At the GGA-PBEsol level, a P dopant on an As site (P_As) (site 2 of 4) in Sr3Ge2As4 [P2_1/c, No. 14] (1 in 16) shows a lattice constant a of 7.586 Å, a lattice constant b of 18.41 Å, a lattice constant c of 7.430 Å, a mean distance from the doped site to its nearest neighbour of 2.327 Å and a change in volume per atom of -0.491 %.